Calculated properties

formula  case  method  remark  result
a-HfO2 with an OH site density of 6.7 sites/nm²  reaction HfCl4 → HfCl3* + Cl* at a full inhibitor layer of phenylphosphonic acid (bound by PhPO3H2 + OH* → PC6H5O3* + H* + H2O; 3.3 per nm²), less one molecule per cell,, surface cell area 1.19 nm², p = 10 Pa  transition-state theory on HSE06-D3(BJ)//r2SCAN+rVV10  not checked against measurements; in the adsorbed product the ligand only bridges to the surface; one patch of a glass that a learned potential made; the product can fall back, so it assumes a further step that takes 1 s; with estimated vibrations  log10 of the net rate per site in s⁻¹ at 150 °C, ignoring competing reactions -5.3; log10 of the net rate per site in s⁻¹ at 250 °C, ignoring competing reactions -4.2; log10 of the net rate per site in s⁻¹ at 350 °C, ignoring competing reactions -4.3
a-SiO2 with an OH site density of 4.1 sites/nm²  reaction O-[C3H9Si]* + SiH2I2 → O-SiH2I* + [C3H9Si]I at a full inhibitor layer of (dimethylamino)trimethylsilane (bound by SiMe3(NMe2) + H* → SiC3H9* + C2H7N; 2.8 per nm²), surface cell area 1.45 nm², p = 10 Pa  transition-state theory on HSE06-D3(BJ)//r2SCAN+rVV10  not checked against measurements; one patch of a glass that a learned potential made; the slab has a lower form; with estimated vibrations  log10 of the net rate per site in s⁻¹ at 250 °C, ignoring competing reactions -18.6; log10 of the net rate per site in s⁻¹ at 400 °C, ignoring competing reactions -14.7; log10 of the net rate per site in s⁻¹ at 550 °C, ignoring competing reactions -12.2
bare W(110) surface  reaction AlMe2(OiPr) → AlC4H10O* + CH3* (AlMe2(OiPr) = isopropoxodimethylaluminium) at a full inhibitor layer of aniline (bound by aniline → C6H6N* + ½ H2; 2.7 per nm²), surface cell area 1.48 nm², p = 10 Pa  transition-state theory on r2SCAN+rVV10  not checked against measurements; an unconfirmed saddle; the inhibitors move aside, over an unknown barrier; the product can fall back, so it assumes a further step that takes 1 s; the top may be a constrained point on the way into the layer; with estimated vibrations  log10 of the net rate per site in s⁻¹ at 150 °C, ignoring competing reactions -9.6; log10 of the net rate per site in s⁻¹ at 250 °C, ignoring competing reactions -10.2; log10 of the net rate per site in s⁻¹ at 350 °C, ignoring competing reactions -11.0
bare Cu(111) surface  reaction Ru(tmm)(CO)3 → Ru(tmm)(CO)2* + CO* (Ru(tmm)(CO)3 = tricarbonyl(trimethylenemethane)ruthenium) at a full inhibitor layer of imidazole (bound by imidazole → C3H3N2* + ½ H2; 6.1 per nm²), less one molecule per cell,, surface cell area 1.48 nm², p = 10 Pa  transition-state theory on optB88-vdW//r2SCAN+rVV10  not checked against measurements; a surface atom is drawn up, over an unknown barrier; an unconfirmed saddle; the product can fall back, so it assumes a further step that takes 1 s; with estimated vibrations  log10 of the net rate per site in s⁻¹ at 150 °C, ignoring competing reactions -24.0; log10 of the net rate per site in s⁻¹ at 250 °C, ignoring competing reactions -21.9; log10 of the net rate per site in s⁻¹ at 350 °C, ignoring competing reactions -20.5
clean TiN(100)  reaction RuCpEt(CO)2 → Ru(C5H5)(CO)2* + Et* (RuCpEt(CO)2 = dicarbonyl(cyclopentadienyl)(ethyl)ruthenium) at a full inhibitor layer of acetic acid (bound by AcOH → C2H3O2* + ½ H2; 5.6 per nm²), less one molecule per cell,, surface cell area 1.78 nm², p = 10 Pa  transition-state theory on r2SCAN+rVV10  not checked against measurements; the product can fall back, so it assumes a further step that takes 1 s; with estimated vibrations  log10 of the net rate per site in s⁻¹ at 150 °C, ignoring competing reactions -9.5; log10 of the net rate per site in s⁻¹ at 250 °C, ignoring competing reactions -10.4; log10 of the net rate per site in s⁻¹ at 350 °C, ignoring competing reactions -11.1
bare Ru(0001) surface  reaction [C6H12BO2]* + Ru(EtCp)2 → EtCp* + [C6H12BO2]Ru(EtCp)* (Ru(EtCp)2 = bis(ethylcyclopentadienyl)ruthenium) at a full inhibitor layer of pinacolborane (bound by HBpin → BC6H12O2* + ½ H2; 2.5 per nm²), surface cell area 1.57 nm², p = 10 Pa  transition-state theory on r2SCAN+rVV10  not checked against measurements; from a constrained structure, not a true saddle; the final products' energy is unknown; with estimated vibrations  log10 of the net rate per site in s⁻¹ at 150 °C, ignoring competing reactions -64.7; log10 of the net rate per site in s⁻¹ at 250 °C, ignoring competing reactions -52.7; log10 of the net rate per site in s⁻¹ at 350 °C, ignoring competing reactions -44.4